* Zr-Ni-Ag compound Zr4NiAg (space group P4/mcc): EAM (force field) elastic stiffness coefficient c44 33.71 GPa, Poisson's ratio νH in the Hill approximation 0.408
* Zr-Ti-Mn compound ZrTi2Mn (space group P4/mmm): PET-OMat-S (machine-learned potential) elastic stiffness coefficient c44 28.51 GPa, Poisson's ratio νH in the Hill approximation 0.356, aggregate compressional wave velocity VP 5.254 km s⁻¹, polycrystalline shear wave velocity 2.484 km s⁻¹, Debye temperature from elastic constants 325.8 K
* Fe-Pt-Ni compound Fe4PtNi3 (space group R3m): PET-OMat-S (machine-learned potential) elastic stiffness coefficient c44 46.70 GPa, Poisson's ratio νH in the Hill approximation 0.346, aggregate compressional wave velocity VP 5.205 km s⁻¹, polycrystalline shear wave velocity 2.523 km s⁻¹, Debye temperature from elastic constants 370.8 K
* platinum palladium telluride PtPd2Te6 (space group R-3): PET-MAD-S 1.6 (machine-learned potential) elastic stiffness coefficient c44 22.18 GPa, Poisson's ratio νH in the Hill approximation 0.265, aggregate compressional wave velocity VP 2.894 km s⁻¹, polycrystalline shear wave velocity 1.636 km s⁻¹, Debye temperature from elastic constants 183.6 K
* vanadium nickel silicide VNi2Si3 (space group P-4m2): PET-OMat-S (machine-learned potential) elastic stiffness coefficient c44 71.97 GPa, Poisson's ratio νH in the Hill approximation 0.318
* Y-Zr-Rh compound Y2ZrRh3 (space group P-3m1): PET-OMat-S (machine-learned potential) elastic stiffness coefficient c44 35.25 GPa, Poisson's ratio νH in the Hill approximation 0.366, aggregate compressional wave velocity VP 4.521 km s⁻¹, polycrystalline shear wave velocity 2.078 km s⁻¹, Debye temperature from elastic constants 259.4 K
* Co-Pd-Ni compound CoPd2Ni (space group R3m): EAM (force field) elastic stiffness coefficient c44 51.14 GPa, Poisson's ratio νH in the Hill approximation 0.351, aggregate compressional wave velocity VP 4.902 km s⁻¹, polycrystalline shear wave velocity 2.350 km s⁻¹, Debye temperature from elastic constants 333.1 K
* calcium iron nickel arsenide CaFeNiAs2 (space group I-4m2): PET-OMat-S (machine-learned potential) (remark: not the ground state) elastic stiffness coefficient c44 43.37 GPa, Poisson's ratio νH in the Hill approximation 0.262, aggregate compressional wave velocity VP 4.545 km s⁻¹, polycrystalline shear wave velocity 2.583 km s⁻¹, Debye temperature from elastic constants 333.4 K
* Ag8Sb (space group I4/mmm): MACE-MPA-0 (machine-learned potential) elastic stiffness coefficient c44 30.18 GPa, Poisson's ratio νH in the Hill approximation 0.376, aggregate compressional wave velocity VP 3.229 km s⁻¹, polycrystalline shear wave velocity 1.441 km s⁻¹, Debye temperature from elastic constants 182.0 K
* potassium rhodium telluride KRhTe2 (space group P-3m1): PET-OMAD-S (machine-learned potential) elastic stiffness coefficient c44 21.19 GPa, Poisson's ratio νH in the Hill approximation 0.285, aggregate compressional wave velocity VP 3.544 km s⁻¹, polycrystalline shear wave velocity 1.944 km s⁻¹, Debye temperature from elastic constants 213.6 K
* barium strontium zirconium oxide BaSrZr2O6 (space group I-42m): rigid-ion Morse (force field) elastic stiffness coefficient c44 77.80 GPa, Poisson's ratio νH in the Hill approximation 0.244, aggregate compressional wave velocity VP 7.080 km s⁻¹, polycrystalline shear wave velocity 4.121 km s⁻¹, Debye temperature from elastic constants 558.0 K
* Co4Pd8NiPt3 (space group R3m): PET-OMat-S (machine-learned potential) elastic stiffness coefficient c44 57.75 GPa, maximum phonon frequency at Γ (simulation cell) 257.4 cm-1, Poisson's ratio νH in the Hill approximation 0.332, aggregate compressional wave velocity VP 4.580 km s⁻¹, polycrystalline shear wave velocity 2.297 km s⁻¹, Debye temperature from elastic constants 317.1 K
* Zr-Fe-Cu compound Zr4FeCu3 (space group P4/mmm): EAM (force field) elastic stiffness coefficient c44 73.62 GPa, Poisson's ratio νH in the Hill approximation 0.333, aggregate compressional wave velocity VP 4.734 km s⁻¹, polycrystalline shear wave velocity 2.368 km s⁻¹, Debye temperature from elastic constants 313.4 K
* barium cobalt arsenide BaCo6As4 (space group I4/mmm): SevenNet-0 (machine-learned potential) elastic stiffness coefficient c44 38.56 GPa, Poisson's ratio νH in the Hill approximation 0.358, aggregate compressional wave velocity VP 4.480 km s⁻¹, polycrystalline shear wave velocity 2.105 km s⁻¹, Debye temperature from elastic constants 278.8 K
* CuAlTeS (space group P-4): PET-MAD-S 1.6+D3(BJ) (machine-learned potential) elastic stiffness coefficient c44 39.81 GPa, maximum phonon frequency at Γ (simulation cell) 419.9 cm-1, Poisson's ratio νH in the Hill approximation 0.314, aggregate compressional wave velocity VP 4.748 km s⁻¹, polycrystalline shear wave velocity 2.470 km s⁻¹, Debye temperature from elastic constants 293.0 K
* Au-Ag-In compound AuAg2In (space group I-4m2): PET-OMat-S (machine-learned potential) elastic stiffness coefficient c44 28.61 GPa, Poisson's ratio νH in the Hill approximation 0.424, aggregate compressional wave velocity VP 3.001 km s⁻¹, polycrystalline shear wave velocity 1.091 km s⁻¹, Debye temperature from elastic constants 138.5 K
* Ca-Mg-Pd compound Ca2Mg3Pd (space group R-3m): PET-OMat-S (machine-learned potential) elastic stiffness coefficient c44 21.04 GPa, Poisson's ratio νH in the Hill approximation 0.289
* Cs2SrCdAs2 (space group P-4m2): DFT-PBEsol elastic stiffness coefficient c44 7.87 GPa, Poisson's ratio νH in the Hill approximation 0.277, aggregate compressional wave velocity VP 2.768 km s⁻¹, polycrystalline shear wave velocity 1.537 km s⁻¹, Debye temperature from elastic constants 156.6 K
* palladium tin antimonide Pd2Sn4Sb (space group R-3m): SevenNet-0 (machine-learned potential) elastic stiffness coefficient c44 12.86 GPa, Poisson's ratio νH in the Hill approximation 0.397, aggregate compressional wave velocity VP 3.050 km s⁻¹, polycrystalline shear wave velocity 1.261 km s⁻¹, Debye temperature from elastic constants 146.1 K
* Ga3Al2P3Sb2 (space group R3m): PET-OMAD-S (machine-learned potential) elastic stiffness coefficient c44 31.47 GPa, Poisson's ratio νH in the Hill approximation 0.283, empirical Vickers hardness estimate 4.998 GPa
* Mg-Pd-Al compound Mg3Pd4Al2 (space group P-3m1): SevenNet-0 (machine-learned potential) elastic stiffness coefficient c44 18.83 GPa, Poisson's ratio νH in the Hill approximation 0.430, aggregate compressional wave velocity VP 4.457 km s⁻¹, polycrystalline shear wave velocity 1.557 km s⁻¹, Debye temperature from elastic constants 210.4 K
* Sc2FeAl4Ge2 (space group I4/mmm): PET-OMat-S (machine-learned potential) elastic stiffness coefficient c44 51.06 GPa, Poisson's ratio νH in the Hill approximation 0.235, aggregate compressional wave velocity VP 6.305 km s⁻¹, polycrystalline shear wave velocity 3.708 km s⁻¹, Debye temperature from elastic constants 473.6 K
* CsYMnBr6 (space group P312): DFT-PBEsol elastic stiffness coefficient c44 5.07 GPa, largest atomic spin magnetic moment 4.478 μ_B, Poisson's ratio νH in the Hill approximation 0.335, aggregate compressional wave velocity VP 2.348 km s⁻¹, polycrystalline shear wave velocity 1.169 km s⁻¹, Debye temperature from elastic constants 116.0 K
* AgCu9 (space group P4/m): SevenNet-l3i5 (machine-learned potential) elastic stiffness coefficient c44 59.93 GPa, Poisson's ratio νH in the Hill approximation 0.382, aggregate compressional wave velocity VP 4.540 km s⁻¹, polycrystalline shear wave velocity 1.982 km s⁻¹, Debye temperature from elastic constants 287.5 K